First-principles data

r2SCAN meta-GGA run on CaMg2AgAu4 [R-3m] finished: Ag–Au nearest-neighbor distance = 2.76 Å, Mg–Au nearest-neighbor distance = 2.76 Å, Ca–Au nearest-neighbor distance = 3.06 Å
r2SCAN+rVV10 run on Rb2SrTlSb2 [Pmc21] finished: Tl–Sb nearest-neighbor distance = 3.04 Å, Sr–Sb nearest-neighbor distance = 3.37 Å, Rb–Sb nearest-neighbor distance = 3.58 Å, Rb–Tl nearest-neighbor distance = 3.71 Å
r2SCAN meta-GGA run on Cs5Au2O [Cmcm] finished: Cs–O nearest-neighbor distance = 2.76 Å, Cs–Au nearest-neighbor distance = 3.52 Å
r2SCAN meta-GGA run on Al1 Ca2 Ni4 Si3 [P4̄m2] finished: Ni–Si nearest-neighbor distance = 2.31 Å, Ni–Al nearest-neighbor distance = 2.39 Å, Ca–Ni nearest-neighbor distance = 3.03 Å
r2SCAN meta-GGA run on Au1 Bi3 Zr5 [P6₃/mcm] finished: Zr–Au nearest-neighbor distance = 2.84 Å, smallest zirconium–zirconium separation d_min = 2.98 Å, Zr–Bi nearest-neighbor distance = 3.04 Å
r2SCAN meta-GGA run on Ba2 Ca1 Pt4 Zn3 [P4̄m2] finished: Pt–Zn nearest-neighbor distance = 2.56 Å, Ca–Pt nearest-neighbor distance = 2.81 Å, Ba–Zn nearest-neighbor distance = 3.40 Å
r2SCAN meta-GGA run on Ca8 In1 Zn2 [Imm2] finished: Ca–Zn nearest-neighbor distance = 3.11 Å, Ca–In nearest-neighbor distance = 3.15 Å
r2SCAN+U run on La2 Mo1 O5 [P4/m] finished: Mo–O nearest-neighbor distance = 1.87 Å, La–O nearest-neighbor distance = 2.37 Å
r2SCAN meta-GGA run on Li1 Nb3 O8 [Cm] finished: Nb–O nearest-neighbor distance = 1.73 Å, Li–O nearest-neighbor distance = 1.87 Å
r2SCAN meta-GGA run on Ca2 Ge1 [Pnma] finished: Ca–Ge nearest-neighbor distance = 2.99 Å
r2SCAN+rVV10 run on Br5 Cu1 Pu1 [C2/c] finished: Cu–Br nearest-neighbor distance = 2.39 Å, Pu–Br nearest-neighbor distance = 2.75 Å
r2SCAN meta-GGA run on Co2 Ge4 Ho3 [C2/m] finished: Co–Ge nearest-neighbor distance = 2.34 Å, Ho–Co nearest-neighbor distance = 2.87 Å, Ho–Ge nearest-neighbor distance = 2.95 Å